wurtzite aluminium nitride (space group P6_3mc), Cl-for-N substitution, charge +1, spin 1/2, about Cs symmetry, nucleus: N with 4 Al at 1.85 to 1.93 Å, 1.85 Å from the atom with the most spin, mean of 2 alike; PBEsol on HSE06 geometries; a_iso(¹⁴N): 33.0 MHz; ¹⁴N anisotropic hyperfine constant b (A∥ = a + 2b): 1.93 MHz; ¹⁴N nuclear quadrupole coupling constant: -0.28 MHz; spin-up minus spin-down electron count in the atom's Voronoi cell: 0.051 electrons
β-trisilicon tetranitride, interstitial Au atom, charge -2, spin 1/2, about Cs symmetry, nucleus: N with 4 Si at 1.76 to 2.05 Å, 1.88 Å from the atom with the most spin; DD-PBE0 on HSE06 geometries (remark: this charge is never the stable one); a_iso(¹⁴N): 32.9 MHz; ¹⁴N anisotropic hyperfine constant b (A∥ = a + 2b): 6.86 MHz; ¹⁴N nuclear quadrupole coupling constant: -0.92 MHz; spin-up minus spin-down electron count in the atom's Voronoi cell: 0.128 electrons
disilicon dinitride oxide (space group Cmc2_1), interstitial H atom complexed with an interstitial H atom, charge +1, spin 1/2, about C1 symmetry, nucleus: N with 1 H at 1.06 Å and 3 Si at 1.82 to 1.84 Å, 2.55 Å from the atom with the most spin; DD-PBE0 on HSE06 geometries (remark: this charge is never the stable one); a_iso(¹⁴N): 11.6 MHz; ¹⁴N anisotropic hyperfine constant b (A∥ = a + 2b): 3.49 MHz; ¹⁴N nuclear quadrupole coupling constant: 1.21 MHz; spin-up minus spin-down electron count in the atom's Voronoi cell: 0.053 electrons
wurtzite gallium mononitride (space group P6_3mc), Ga monovacancy complexed with an As-for-N substitution, charge -2, spin 1/2, about Cs symmetry, nucleus: N with 3 Ga at 1.87 to 1.88 Å, 2.77 Å from the atom with the most spin, mean of 3 alike; PBEsol on HSE06 geometries; a_iso(¹⁴N): 18.1 MHz; ¹⁴N anisotropic hyperfine constant b (A∥ = a + 2b): 5.68 MHz; ¹⁴N nuclear quadrupole coupling constant: -1.50 MHz; spin-up minus spin-down electron count in the atom's Voronoi cell: 0.122 electrons
h-boron nitride, interstitial H atom complexed with a B monovacancy, at the measured lattice, charge -1, spin 1/2, about C2v symmetry, nucleus: N with 1 H at 1.02 Å and 2 B at 1.40 Å, 2.7 Å from the atom with the most spin; DD-PBE0 on HSE06 geometries; a_iso(¹⁴N): -6.61 MHz; ¹⁴N anisotropic hyperfine constant b (A∥ = a + 2b): 0.30 MHz; ¹⁴N nuclear quadrupole coupling constant: -0.19 MHz; spin-up minus spin-down electron count in the atom's Voronoi cell: -0.006 electrons